Within GGA-PBEsol, BeTa [Cmcm] (on the lattice of BeZr) is found to have a room-temperature resistivity of 66 μΩ-cm.
HfTi3 [Cmcm] was studied in r²SCAN, where its room-temperature resistivity equals 54 μΩ-cm.